Computed values

With r2SCAN + spin-orbit coupling + Boltzmann transport with a constant mean free path, we obtain for beta-MoGe2 (I4/mmm) (r2SCAN structure) (remark: the same calculation in r2SCAN missed its lab check; the mean Hall coefficient's sign depends on the scattering that is assumed) an ordinary Hall coefficient for B ∥ a and ω_cτ ≪ 1 at 295 K (R_H < 0 for electrons) of -24.0 ×10⁻¹⁰ m³/C, an ordinary weak-field Hall coefficient at 295 K with the field along the c axis (negative for electron-like carriers) of 41.5 ×10⁻¹⁰ m³/C and an orientation-averaged normal Hall coefficient at 295 K (low field, negative for n-type conduction) of -2.20 ×10⁻¹⁰ m³/C.
With ωB97M-V//ωB97X-D3(BJ), we obtain for the reaction AlHI(g) + e⁻ → AlH⁺(g) + I⁻(g) + e⁻ (remark: not checked against measurements) a thermochemical threshold at 0 K of 7.27 eV.
Calculations on CCHCH(C)O(a) → CCHO(a) + CHC(a) on the iridium (211) surface with harmonic transition-state theory on RPBE//rev-vdW-DF2 yield a base-10 logarithm of the forward reaction rate constant in s⁻¹ at 200 °C of 8.1, a base-10 logarithm of the forward reaction rate constant in s⁻¹ at 300 °C of 9.1, a base-10 logarithm of the forward reaction rate constant in s⁻¹ at 400 °C of 9.9 and a lg(k_rev/s⁻¹) at 300 °C, site-normalised, unit coverages of -2.4.
With RPBE-D3//r2SCAN+rVV10, we obtain for Si(nPr)(OMe)3 adsorbed on bare α-MoO3(010) (molecular adsorption, coverage 0.77 nm⁻²) (remark: not checked against measurements; at best metastable, as a reacted form is lower in r2SCAN+rVV10) a ΔE_ads (negative means binding) of -0.50 eV.
With r2SCAN+rVV10, we obtain for the reaction [C2H3O2]* + Ru(chd)(CO)3 → [C2H3O2]Ru(chd)(CO)2* + CO (Ru(chd)(CO)3 = tricarbonyl(1,3-cyclohexadiene)ruthenium) at a full inhibitor layer of acetic acid (bound by AcOH → C2H3O2* + ½ H2; 5.6 per nm²), less one molecule per cell, on clean TiN (100) facet (1.78 nm² supercell) (remark: not checked against measurements; from a constrained structure, not a true saddle; its electronic state is in doubt) an E_TS − E(separated reactants) of 2.19 eV and an E_a from the adsorbed state of 3.45 eV.
With r2SCAN meta-GGA, we obtain for bcc Mo Σ5 (001) twist grain boundary containing Re (Γ = 1/0.99 atoms/nm²) (remark: not checked against measurements) a free-surface segregation energy, ΔE_seg^FS, relative to substitutional solute in bulk Mo, for the lowest-energy site on either fracture surface (negative = segregation favored) of -0.15 eV.
Calculations on the reaction CH3C(CH2)CH3* → CH3C(CH)CH3* + H* on Si-terminated hexagonal MoSi2(10-11) with RPBE//rev-vdW-DF2 (remark: not checked against measurements) yield a reaction energy relative to isolated adsorbed species, without coadsorbate interactions of 0.43 eV.
Calculations on the decomposition of surface-bound C2H6 to surface-bound C2H5 and hydrogen adatom on Pt(111) with r2SCAN+rVV10//rev-vdW-DF2 (remark: the same calculation in rev-vdW-DF2 missed its lab check) yield an activation barrier relative to the adsorbed reactant of 0.50 eV and an E_a,app (from the gas-phase reactant) of 0.12 eV.
With r2SCAN+rVV10, we obtain for an isolated slab with 6 metal-atom layers built from bulk ferroelectric Pca21 Hf0.5Zr0.5O2 in the (100) orientation (c as the polar axis, Hf and Zr alternating plane by plane, each face of the 26 Å² slab cell carrying 2 × (NH instead of O)) (remark: not checked against measurements) an effective coordination number in cation layer 1, counted from the positively polarized surface of 4.9, an effective coordination number in cation layer 2, counted from the positively polarized surface of 6.6, an effective coordination number in cation layer 3, counted from the positively polarized surface of 6.7, an effective coordination number in cation layer 4, counted from the positively polarized surface of 6.7, an effective coordination number in cation layer 5, counted from the positively polarized surface of 6.6 and an effective coordination number in cation layer 6, counted from the positively polarized surface of 4.9.
With PBE0-D3(BJ)//ωB97X-D3(BJ), we obtain for the gas-phase reaction CoCp(CO)2 + Si(NH2)4 → Co(NH2)(CO)2 + Si(NH2)3(cyclo[CHCHCHCHCH]) (second reactant: a molecular model of an amino group; surface modeled: silicon nitride) (remark: not checked against measurements; the saddle lies below the separated products; another of the model's groups binds in the highest saddle, which may lie too low) an enthalpy of activation at 298 K (singlet pathway, from separated reactants) of 162.3 kJ mol⁻¹.
With r2SCAN on r2SCAN+rVV10 geometries, we obtain for intact adsorbed InMe3 on amorphous HfO2 with 6.7 OH per nm² (coverage 0.84 per nm²) (remark: one small patch, and a learned potential made the glass) a vacuum-level shift upon adsorption (vs. the adsorbate-free surface) of 0.53 eV.
Calculations on the gas-phase reaction Si(CH3)3(OCH3) + cyclo[NHSiH2NHSiH2] → Si(CH3)3(cyclo[NSiH2NHSiH2]) + CH3OH (second reactant: a molecular model of a silazane ring of two Si; surface modeled: silicon nitride) with transition-state theory with Eckart tunneling on ωB97M-V//ωB97X-D3(BJ) (remark: not checked against measurements; a structure keeps a stray imaginary mode) yield a log10 k at 100 °C (high-pressure limit, k in cm³ molecule⁻¹ s⁻¹) of -36.4, a log10 k at 200 °C (high-pressure limit, k in cm³ molecule⁻¹ s⁻¹) of -32.1, a log10 k at 300 °C (high-pressure limit, k in cm³ molecule⁻¹ s⁻¹) of -29.2 and a log10 k at 400 °C (high-pressure limit, k in cm³ molecule⁻¹ s⁻¹) of -27.1.
With LAK on r2SCAN geometries, we obtain for GaAs:Al (F-43m, [Al] = 1.4×10²¹ cm⁻³, 6.25% of the Ga sublattice) (periodically doped with neutral impurities, r2SCAN cell parameters from before doping, excluding SOC) (remark: not checked against measurements) a conduction band velocity renormalization v/v_undoped at the nominal Fermi level for one electron per dopant (corrected for Brillouin-zone folding) of 0.99, a retained spectral weight (unfolded conduction band, at the level for 1 electron/dopant) of 98 %, a proportion of conduction-band wavefunction weight on Al sites at E_F assuming one electron per dopant of 1.9 % and a percentage contribution of the replaced atom to the undoped conduction band, at the level it would fill to if each dopant gave one electron of 3.9 %.
With HSE06 on r2SCAN geometries, we obtain for 3C-SiC:Te (F-43m, [Te] = 1.5×10²¹ cm⁻³, 3.12% of C sites) (periodically doped with neutral impurities, r2SCAN cell parameters from before doping, excluding SOC) (remark: not checked against measurements) a free-electron count per dopant of 2 and a theoretical forbidden energy gap of the dopant-free host of 2.223 eV.
With ωB97M-V//ωB97X-D3(BJ), we obtain for the gas-phase ion-pair formation e⁻ + VCl3(NMe2) → VCl2(NMe2)⁺ + Cl⁻ + e⁻ (remark: not checked against measurements; spin-contaminated) a thermochemical threshold at 0 K of 7.78 eV.
Calculations on La migration by the vacancy mechanism in TiAl3 (I4/mmm) (on Al's site, paired with a vacancy of Al) with optB86b-vdW on r2SCAN geometries (remark: not checked against measurements) yield a vacancy–solute binding energy, positive for attraction of 1.26 eV.
With r2SCAN + T-matrix and Boltzmann transport, we obtain for an O interstitial defect in AlN (q = -2, w/o free-carrier scattering, directional avg.) (remark: this method missed its lab check on dopants that give free carriers; the defect's scattering is probably a little low) a phonon thermal conductivity at 300 K and a defect density of 1 × 10¹⁷ cm⁻³ of 343 W/m·K, a κ_ph (T = 300 K, n_def = 1 × 10¹⁸ cm⁻³) of 331 W/m·K, a 300 K lattice thermal conductivity at a defect density of 1E19 cm-3 of 260 W/m·K, a lattice thermal conductivity at 300 K for a defect concentration of 1 × 10²⁰ cm⁻³ of 118 W/m·K and a κ_ph (T = 300 K, n_def = 1 × 10²¹ cm⁻³) of 35.9 W/m·K.
Calculations on an ordered monolayer of the carboxylic acid C12H24O3 (R-COOH → RCOO* + H*, R = 11-hydroxyundecyl, H* on a surface anion) on bare α-Al2O3(0001) (3.41 molecules per nm², 2 per cell) with rev-vdW-DF2 (remark: not checked against measurements) yield a reaction energy per molecule relative to the uncoated surface and gas-phase molecules (negative = favorable) of -3.23 eV and a ΔE_rxn per unit area (vs uncoated surface + gas, negative if exothermic) of -11.0 eV/nm².
Calculations on gaseous WCl(NH2) (name: amidochlorotungsten) with ωB97M-V without VV10//ωB97X-D3(BJ) (remark: a ground state's spin is unsure) yield a molecular dipole moment of 3.17 D.
With CCSD(T)//ωB97X-D3(BJ), we obtain for electron ionization of gaseous NS with loss of a neutral sulfur atom to leave N⁺ + 2e⁻ (remark: not checked against measurements) a thermochemical threshold at 0 K of 19.21 eV.
Calculations on oxygen vacancy in amorphous In–Ga–Zn–O (In:Ga:Zn = 10:1:1) (177-atom model no. 6) with r2SCAN + transition-state theory (remark: a learned potential made the glass; not checked against measurements; corrected for the glass's own relaxation) yield a diffusion activation energy of the defect (charge state +2, 100–400 °C) of 1.05 eV and a log10 of the frequency factor D_0 for diffusion in cm²/s, charge +2, 100–400 °C of -0.9.
Calculations on a van der Waals stack of 3 MoS2 monolayers in AbA/BcB/AbA registry (stacking order: bottom → top, anions: uppercase) with DFT-LDA (remark: not checked against measurements) yield a lattice const. (fixed to the 1L value) of 3.120 angstrom, an electrostatic potential step Δφ across the slab (vacuum above minus below) of 0.0 mV and a 2D electric polarization along the upward surface normal of 0.000 pC/m.
Calculations on a neutral Ar atom interacting with a neutral Cs atom in vacuum (zero of energy at infinitely separated atoms, lowest electronic state obtained) with scalar-relativistic PBE0 (remark: not checked against measurements) yield an energy relative to the separated atoms at R = 1.2 Å of 95.24 eV, an energy relative to the separated atoms at R = 1.3 Å of 68.01 eV, an energy relative to the separated atoms at R = 1.4 Å of 49.52 eV, an energy relative to the separated atoms at R = 1.5 Å of 36.19 eV, an energy relative to the separated atoms at R = 1.6 Å of 26.66 eV and an energy relative to the separated atoms at R = 1.8 Å of 14.56 eV.
With RPBE, we obtain for an isolated Rh adatom at an Ta-alloyed A-type step edge on Rh(111) (Ta in alternate edge sites) (remark: the added element's arrangement is assumed) a total-energy difference, adatom at the base of the step minus adatom on the terrace of -1.367 eV.